Simulation summary

Task: estimate the GW (G0W0@HSE06) result for rhombohedral K3Ag3SbAs (No. 160) (pressure: 4.5 GPa).
Answer: calculated direct band gap 1.556 eV and median optical excitation energy 3.599 eV

Task: estimate the B1WC result for tetragonal silver copper thallium telluride Ag3CuTl4Te8 (No. 81) (remark: doubtful: the run may have ended in a false, metastable or unconverged electronic or spin state).
Answer: calculated direct band gap 0.415 eV